{"formula": "Ba4Pd4Si4H", "sg": "R3", "case": "treated as non-magnetic", "xc": "r2SCAN", "density [g/cm³]": 5.95, "cohesive energy [eV/atom]": 4.25, "states at Fermi level [per eV per atom]": 0.415}
{"formula": "Li12ZnFe3(HPO4)4(PO4)4", "sg": "P-1", "xc": "r²SCAN+U", "density [g/cm³]": 3.16, "energy above competing phases [meV/atom]": 33}
{"formula": "hexagonal vanadium disilicide", "measured": "density = 4.71 g/cm³ (CrSi2 type, X-ray density)", "xc": "r²SCAN+rVV10", "density [g/cm³]": 4.77, "energy above competing phases [meV/atom]": -133, "cohesive energy [eV/atom]": 5.35, "states at Fermi level [per eV per atom]": 0.53}
{"formula": "Sc2Ge2O7 (scandium pyrogermanate)", "sg": "P-1", "case": "treated as non-magnetic", "xc": "r²SCAN+rVV10", "density [g/cm³]": 4.27, "cohesive energy [eV/atom]": 6.06}
{"formula": "L12 TiZn3", "sg": "Pm-3m", "xc": "r2SCAN", "density [g/cm³]": 6.95, "energy above competing phases [meV/atom]": 1, "cohesive energy [eV/atom]": 2.50, "states at Fermi level [per eV per atom]": 0.62}
{"formula": "ZrGeSi", "sg": "Cmcm", "xc": "r2SCAN", "density [g/cm³]": 6.07, "energy above competing phases [meV/atom]": 6, "cohesive energy [eV/atom]": 5.39, "states at Fermi level [per eV per atom]": 0.20}
{"formula": "rock-salt scandium nitride", "measured": "density = 4.2 g/cm³, cohesive energy = 6.7 eV per atom (rock-salt)", "xc": "r2SCAN", "density [g/cm³]": 4.30, "energy above competing phases [meV/atom]": -280, "cohesive energy [eV/atom]": 6.59}
{"formula": "thorium nickel germanide Th3Ni3Ge4", "sg": "I-43d", "xc": "r2SCAN", "density [g/cm³]": 9.75, "energy above competing phases [meV/atom]": 114, "cohesive energy [eV/atom]": 5.42, "states at Fermi level [per eV per atom]": 1.29}
{"formula": "samarium copper oxide SmCuO2", "sg": "R-3m", "xc": "HSE06", "density [g/cm³]": 6.18, "energy above competing phases [meV/atom]": -16}
{"formula": "Y4Co3Ga16", "sg": "P4/mmm", "xc": "r2SCAN", "density [g/cm³]": 6.95, "energy above competing phases [meV/atom]": -10, "cohesive energy [eV/atom]": 3.82, "states at Fermi level [per eV per atom]": 0.16}
{"formula": "barium palladium germanide Ba2Pd2Ge", "sg": "Fdd2", "xc": "r2SCAN", "density [g/cm³]": 7.07, "energy above competing phases [meV/atom]": 20, "cohesive energy [eV/atom]": 3.94, "states at Fermi level [per eV per atom]": 0.08}
{"formula": "Cd31MoO16Te16", "sg": "C2", "xc": "r2SCAN", "density [g/cm³]": 6.41, "energy above competing phases [meV/atom]": 174, "cohesive energy [eV/atom]": 2.65, "states at Fermi level [per eV per atom]": 0.04}
{"formula": "ZnSnAsP", "sg": "I2_12_12_1", "xc": "r2SCAN", "density [g/cm³]": 5.04, "energy above competing phases [meV/atom]": 5, "cohesive energy [eV/atom]": 3.01}
{"formula": "BeGeSb2", "sg": "I-42d", "xc": "r²SCAN+rVV10", "density [g/cm³]": 5.37, "energy above competing phases [meV/atom]": 16, "cohesive energy [eV/atom]": 3.36}
{"formula": "Mn2Co3Al intermetallic", "sg": "Cmmm", "xc": "r2SCAN", "density [g/cm³]": 7.63, "energy above competing phases [meV/atom]": 35, "cohesive energy [eV/atom]": 4.30, "states at Fermi level [per eV per atom]": 0.36}
{"formula": "HfZr2Mn9 intermetallic", "sg": "P3m1", "xc": "r2SCAN", "density [g/cm³]": 7.42, "energy above competing phases [meV/atom]": 36, "cohesive energy [eV/atom]": 4.00, "states at Fermi level [per eV per atom]": 0.71}
{"formula": "lithium yttrium iodide LiYI4", "sg": "P2/m", "xc": "r²SCAN+D4", "density [g/cm³]": 4.41, "energy above competing phases [meV/atom]": 14}
{"formula": "U2Al intermetallic", "sg": "C2/m", "xc": "r2SCAN", "density [g/cm³]": 13.51, "energy above competing phases [meV/atom]": 56, "cohesive energy [eV/atom]": 4.92, "states at Fermi level [per eV per atom]": 1.57}
{"formula": "Hf7Rh3 intermetallic", "sg": "P6_3mc", "xc": "r2SCAN", "density [g/cm³]": 12.83, "energy above competing phases [meV/atom]": 51, "cohesive energy [eV/atom]": 6.66, "states at Fermi level [per eV per atom]": 0.94}
{"formula": "holmium iridium germanide Ho3IrGe3", "sg": "C2/m", "xc": "r2SCAN", "density [g/cm³]": 10.33, "energy above competing phases [meV/atom]": 13, "states at Fermi level [per eV per atom]": 0.50}
{"formula": "rubidium tin oxide Rb2Sn3O7", "sg": "Pnma", "xc": "r2SCAN", "density [g/cm³]": 5.97, "energy above competing phases [meV/atom]": -38, "cohesive energy [eV/atom]": 4.45}
{"formula": "Li4Hf3S8", "sg": "R-3m", "xc": "r²SCAN+rVV10", "density [g/cm³]": 4.91, "energy above competing phases [meV/atom]": 75, "cohesive energy [eV/atom]": 5.10}
{"formula": "copper vanadium oxide CuV5O12", "sg": "C2", "xc": "r2SCAN", "density [g/cm³]": 3.58, "energy above competing phases [meV/atom]": 19, "cohesive energy [eV/atom]": 5.77}
{"formula": "2H-tungsten diselenide", "measured": "density = 9.2 g/cm³, cohesive energy = 5.13 eV per atom (heats of formation)", "xc": "r²SCAN+rVV10", "density [g/cm³]": 9.15, "energy above competing phases [meV/atom]": -614, "cohesive energy [eV/atom]": 5.21}